Calculated properties

Compound	Case	Theory	Remark	Harmonic frequency ω of the band's lowest-frequency mode [cm-1]	Harmonic frequency ω of the band's highest-frequency mode [cm-1]
amorphous SiO2 surface with 4.1 OH groups per nm²	band of the skeletal bend at CH bonded to two C and Hf (mixed with the skeletal bend at Hf bonded to five C and three O; bend of CH bonded to two C and Hf; 2 modes per cell) at the reacting site after the step O-H* + (O)2Hf(C5H5)(NMe2)* → (O)3Hf(C5H5)* + HNMe2 (earlier: HfCp(NMe2)3 binds at O-H and loses NMe2 as HNMe2, then the grafted group loses NMe2 as HNMe2 to another O-H), cell area 1.5 nm²	r²SCAN+rVV10	such values missed their lab check in r2SCAN+rVV10; one small patch, and a learned potential made the glass; the product may have lower forms	859	865
hydroxyl-terminated α-Al2O3(0001) (15.3 μ-OH/nm²)	band of the O-H stretch of hydrogen-bonded OH bonded to two Al (the lower in wavenumber of 2 such; 3 modes per cell) at the reacting site before the step O-SiMe3* + ZnEt2 → O-ZnEt* + SiMe3Et (earlier: SiMe3(NMe2) binds at O-H and loses NMe2 as HNMe2), cell area 1.4 nm²	r²SCAN+rVV10	such values missed their lab check in r2SCAN+rVV10	3588	3596
clean Ir(111) surface	band of the scissor of CH2 bonded to C and Ir (2 modes per cell) at the reacting site after the step ZnEt* → Zn* + Et* (earlier: ZnEt2 dissociates at its bond to Et), cell area 1.0 nm²	r²SCAN+rVV10	such values missed their lab check in r2SCAN+rVV10; noisy force constants; the product may have lower forms	1416	1427